Calculated properties

| compound | symmetry | case | functional | remark | result |
|---|---|---|---|---|---|
| clean Si(001)-2×1 | - | reaction Si2H6(g) → Si2H5* + H* (dissociative adsorption; Si2H5 goes to the P atom and H to the Si atom) at the two atoms of one dimer (bare Si and bare P), 2.36 nm² cell | transition-state theory on rev-vdW-DF2//r²SCAN+rVV10 | r2SCAN+rVV10 missed its lab check on barriers | log10 of the rate of crossing the barrier in s⁻¹ (from the gas at 1 Torr, per free site, 400 °C) 1.5; log10 of the rate of crossing the barrier in s⁻¹ (from the gas at 1 Torr, per free site, 600 °C) 1.6; log10 of the rate of crossing the barrier in s⁻¹ (from the gas at 1 Torr, per free site, 800 °C) 1.7; log10 of the rate of crossing the barrier in s⁻¹ (from the gas at 1 Torr, per free site, 1000 °C) 1.8; log10 of the rate constant of crossing the barrier in s⁻¹ (from the adsorbed state, 400 °C) 8.3; log10 of the rate constant of crossing the barrier in s⁻¹ (from the adsorbed state, 600 °C) 9.1 |
| Si dangling bond with two Si back bonds and one O back bond near the Si(001)/Al2O3 interface after Cl addition | - | 0.6 Å inside the Si from interface 2, where its bottom (001) surface meets Al2O3 | r²SCAN | one site in one model; the site was built around H, so may be tight; a lower structure may be missing; not checked against measurements | passivation reaction energy (negative if exothermic) exchanging atoms with Cl2 molecules (Fermi level at mid-gap of Si) -2.85 eV; passivation reaction energy (negative if exothermic) from HCl, releasing 1/2 H2 (Fermi level at mid-gap of Si) -1.89 eV |
| (Ta, N)-codoped ZrO2 in the antipolar Pbca structure (12.5% cation and 6.25% anion substitution, respectively) | - | cell and ions relaxed to zero stress, single Zr28Ta4O60N4 SQS cell | DFT-LDA | not checked against measurements | shortest edge of the pseudocubic cell 4.967 Å; middle edge of the pseudocubic cell 5.023 Å; longest edge of the pseudocubic cell 5.193 Å |
| amorphous mixed oxide of indium, gallium and zinc in the atomic proportions 10:1:1 | - | O atom (neighbours Zn at 1.93 Å (which has 4 O), In at 2.05 Å (5 O), In at 2.08 Å (6 O)), defect-free, melt-quenched sample 1, broadened by 1 eV, energy scale aligned to the experimental peak of ZnO | LAK with a full core hole on r²SCAN geometries | such values missed their lab check; a learned potential made the glass | onset of the O K-edge absorption (where the cross-section reaches 0.25 Mb) 531.31 eV; centroid of the O K-edge absorption (over 528 to 548 eV) 538.16 eV; peak energy of the O K-edge absorption (1st of 3 peaks) 532.8 eV; peak energy of the O K-edge absorption (2nd of 3 peaks) 536.3 eV; peak energy of the O K-edge absorption (3rd of 3 peaks) 538.1 eV |
| gas-phase dissociative ionization e⁻ + Mo(CO)4(CNMe) → Mo(CO)3(CNMe) + CO⁺ + 2 e⁻ | - | CNMe: methyl isocyanide | B2GP-PLYP-D3(BJ)//ωB97X-D3(BJ) | not checked against measurements | thermochemical threshold energy at 0 K 15.70 eV |
| B2 ScRh | Pm-3m | r2SCAN structure | HSE | - | ballistic conductance per area (across the (001) plane) 0.368 ×10¹⁵ S/m²; ballistic conductance per area (across the (110) plane) 0.368 ×10¹⁵ S/m²; ballistic conductance per area (across the (111) plane) 0.365 ×10¹⁵ S/m² |
| TiN | Fm-3m | interstitial H atom (H(i)), competing low-energy geometry, H–N coordination number 1, d(H–nearest ideal N site) = 1.00 Å | r²SCAN | - | shortest H-N distance 1.05 Å |
| amorphous In2O3 | - | O atom (bonded to 3 In; 3.03 Å from the defect) at interstitial H (charge +1; as a hydroxyl; nearest metals In at 2.7 Å, In at 2.7 Å, In at 2.7 Å, In at 2.8 Å and In at 2.9 Å) | r²SCAN | not checked against measurements; a learned potential made the glass; without the cell's charged background, about 0.2 eV higher per unit of positive charge; with the core hole its sign may differ | initial-state O 1s binding-energy shift (relative to its element's mean in the defect-free film) 0.10 eV; initial-state O 1s binding-energy shift (relative to the same atom without the defect) 0.07 eV |
| the gas-phase abstraction MoO2Br2 + CH3 → MoO2Br + CH3Br | - | - | ωB97X-D3(BJ) | - | Mo-Br distance (reacting bond in the first reactant) 2.38 Å; Mo-Br Mayer bond order (reacting bond in the first reactant) 1.03; Hirshfeld charge on the Mo in the first reactant 0.83 e |
| HfSi | Pnma | Hf-site vacancy (V(Hf)) | r²SCAN + transition-state theory with r²SCAN vibrations | this method missed its lab check on diffusion in compounds; a lower path may exist | log10 of the defect's own diffusion coefficient in cm²/s at 300 °C (along a) -36.3 |
| Be-doped wurtzite ZnO with Be on 25% of cation sites | - | (0001) film, εxx = εyy = -3%, single SQS cell (Zn36Be12O48), single ferroelectric domain | GGA-PBEsol | the same calculation in r2SCAN+rVV10 missed its lab check; functionals disagree widely | piezoelectric constant d33,f of a clamped film (along its normal) 0.91 pm/V |
| a-InGaZnO4 cooled at a rate of 3 × 10¹² K/s | - | Zn atom (bonded to 4 O; 3.92 Å from the defect) at an O vacancy (charge 0; the missing O was bonded to 1 In, 1 Ga and 2 Zn; nearest metals Ga at 1.7 Å, Zn at 1.7 Å, In at 2.6 Å, Zn at 2.8 Å and Ga at 3.7 Å) | LAK on r²SCAN geometries | such values missed their lab check; a learned potential made the glass | quadrupole coupling C_Q of ⁶⁷Zn 23.0 MHz |